{"formula": "SrCa3Pt", "sg": "Pm-3m", "case": "neutral Sr-on-Ca antisite defect, 40-atom cell, chemical potentials of the pure elements", "xc": "PBEsol", "E_f [eV]": 0.15}
{"formula": "InGa7P2As6", "sg": "Cmm2", "case": "neutral In-on-Ga antisite (site 1 of 5), 32-atom cell, from the pure elements", "xc": "WC", "remark": "doubtful: it includes the strain energy of another functional's geometry", "E_f [eV]": 0.41}